According to r²SCAN, V$_2$RhC (R3m, no. 160) (remark: metallic, and in good metals electrons carry most of the heat) has an electronic thermal conductivity by Wiedemann Franz at 300 K of 26 W/(m K), a bulk over shear modulus of 2.68, a longitudinal sound speed of 6.95 km/s, a transverse sound speed of 3.47 km/s, a mean sound speed of 3.89 km/s, a Debye temperature of 515 K and a minimum lattice thermal conductivity of 1.5 W/(m K). At the r²SCAN level, Sr$_2$Ag (C2/m, no. 12) shows a reflectance (450 nm) of 59 %, a reflectance (550 nm) of 63 %, a reflectance (633 nm) of 66 % and a reflectance (650 nm) of 67 %. According to r²SCAN, Y$_6$C$_2$AsS$_3$ (C2/m, no. 12) has a mean Bader charge (Y) of 1.84 e, a mean Bader charge (C) of -2.32 e, a mean Bader charge (As) of -1.85 e and a mean Bader charge (S) of -1.52 e. According to r²SCAN, Ba$_8$Ga$_7$ (P2$_1$3, no. 198) has a mean Bader charge (Ba) of 1.03 e and a mean Bader charge (Ga) of -1.18 e.